[r2SCAN+U] CsZn₂PuBr₈ (cesium zinc plutonium bromide) (R-3): mean Bader charge on cesium atoms = 0.89 e, mean Bader charge on zinc atoms = 1.03 e, mean Bader charge on plutonium atoms = 1.98 e, mean Bader charge on bromine atoms = -0.62 e
[r²SCAN] CaTaAsO₆ (P-31c): mean Bader charge on calcium atoms = 1.68 e, mean Bader charge on tantalum atoms = 3.02 e, mean Bader charge on arsenic atoms = 2.89 e, mean Bader charge on oxygen atoms = -1.26 e
[r²SCAN] SrMnHfN3 (P21/m): mean Bader charge on strontium atoms = 1.49 e, mean Bader charge on manganese atoms = 1.26 e, mean Bader charge on hafnium atoms = 2.36 e, mean Bader charge on nitrogen atoms = -1.70 e
[r2SCAN+rVV10] FrBeCl₃ (francium beryllium chloride) (C2/m): mean Bader charge on francium atoms = 0.89 e, mean Bader charge on beryllium atoms = 1.72 e, mean Bader charge on chlorine atoms = -0.87 e